Computed values

compound, symmetry, functional, result
AlTcGe, I4mm, r2SCAN meta-GGA, electron mass (in the ab plane) 0.59 m_e; electron mass (along c) 0.35 m_e
SrAu2Bi2, I4/mmm, r2SCAN+rVV10, mean Bader charge (Sr) 1.50 e; mean Bader charge (Au) -0.81 e; mean Bader charge (Bi) 0.06 e
Ga₂AuBa₂, C2/c, r2SCAN meta-GGA, mean Bader basin volume (Ba) 29.7 Å³; mean Bader basin volume (Au) 32.9 Å³; mean Bader basin volume (Ga) 26.3 Å³
GeP₃, R3̄m, r2SCAN meta-GGA, interband ε2 (3 eV) 19; interband ε2 (5 eV) 14
Hf₂KTe₄, C2/m, r2SCAN+rVV10, colour CIELAB (L*) 59; colour CIELAB (a*) 5; colour CIELAB (b*) 16; colour CIELAB (C*) 17
Ag5Zn5Ga2, C2/m, r2SCAN meta-GGA, "electrons per atom (filled shells, Ga 4p) 3.2; band centre from the Fermi level (filled shells, Ga 4p) -3.74 eV"
Zr2NiZn6, P-3m1, r2SCAN meta-GGA, absorption of a small sphere in water (400 to 700 nm) 18 μm²/μm³; absorption of a small sphere in water (700 to 1350 nm) 5.3 μm²/μm³
AlY₂Ge₂, Immm, r2SCAN meta-GGA, energy of formation -0.8 eV per atom